First-principles data

[r2SCAN with a full core hole] indium gallium oxide (amorphous, 1 In per 5 Ga), O atom (neighbours Ga at 1.77 Å (which has 4 O), Ga at 1.82 Å (3 O); 2.96 Å from the defect) at an O vacancy (charge 0; the missing O was bonded to 3 Ga; nearest metals Ga at 1.5 Å, Ga at 1.5 Å, Ga at 3.4 Å, Ga at 3.7 Å and Ga at 3.7 Å), convolved with a 1 eV broadening function, energies calibrated on the observed peak of ZnO (remark: not checked against measurements; a learned potential made the glass; includes a lasting rearrangement of the glass): oxygen K-edge photoabsorption cross section at peak 1 of 5 = 0.69 Mb, X-ray absorption cross-section σ at the 2nd of 5 O K-edge peaks = 0.71 Mb, maximum cross-section of the 3rd of 5 peaks in the O K-edge absorption spectrum = 0.73 Mb, oxygen K-edge X-ray absorption cross section at peak 4 of 5 = 0.57 Mb, oxygen K-edge X-ray absorption cross section at peak 5 of 5 = 0.49 Mb
[r2SCAN with half a core hole] amorphous 2:1:2 indium-gallium-zinc oxide, O atom (neighbours Ga at 1.89 Å (which has 4 O), In at 2.20 Å (5 O), In at 2.23 Å (6 O), In at 2.35 Å (5 O)), no defects, quench #5, broadening = 1 eV, energy calibrated to expt. ZnO peak (remark: not checked against measurements; a learned potential made the glass): oxygen K-edge photoabsorption cross section at peak 1 of 4 = 1.00 Mb, X-ray absorption cross-section σ at the 2nd of 4 O K-edge peaks = 0.73 Mb, maximum cross-section of the 3rd of 4 peaks in the O K-edge absorption spectrum = 0.61 Mb, oxygen K-edge X-ray absorption cross section at peak 4 of 4 = 0.58 Mb
[LAK with a full core hole on r2SCAN geometries] amorphous InGaZnO4 (cooled at 270 K/ps), O atom (neighbours Ga at 1.82 Å (which has 4 O), Ga at 1.86 Å (4 O), Zn at 1.98 Å (5 O); 3.28 Å from the defect) at an O vacancy (charge 0; the missing O was bonded to 2 In and 2 Zn; nearest metals In at 1.4 Å, Zn at 2.0 Å, Zn at 2.0 Å, Zn at 3.3 Å and Ga at 3.3 Å), 1 eV broadening, energy scale calibrated to ZnO's measured peak (remark: not checked against measurements; a learned potential made the glass; the structure isn't a minimum in HSE06; includes a lasting rearrangement of the glass): oxygen K-edge photoabsorption cross section at peak 1 of 2 = 1.15 Mb, X-ray absorption cross-section σ at the 2nd of 2 O K-edge peaks = 0.97 Mb
[r2SCAN with a full core hole] amorphous Ga-Zn oxide (Ga:Zn = 5:1), O atom (neighbours Ga at 1.80 Å (which has 4 O), Ga at 1.84 Å (3 O); 2.34 Å from the defect) at an O vacancy (charge 0; the missing O was bonded to 3 Ga; nearest metals Ga at 1.2 Å, Ga at 1.7 Å, Ga at 2.6 Å, Ga at 3.1 Å and Ga at 3.1 Å), 1 eV broadening, energy scale calibrated to ZnO's measured peak (remark: not checked against measurements; a learned potential made the glass; includes a lasting rearrangement of the glass): oxygen K-edge photoabsorption cross section at peak 1 of 4 = 0.87 Mb, X-ray absorption cross-section σ at the 2nd of 4 O K-edge peaks = 0.99 Mb, maximum cross-section of the 3rd of 4 peaks in the O K-edge absorption spectrum = 0.48 Mb, oxygen K-edge X-ray absorption cross section at peak 4 of 4 = 0.42 Mb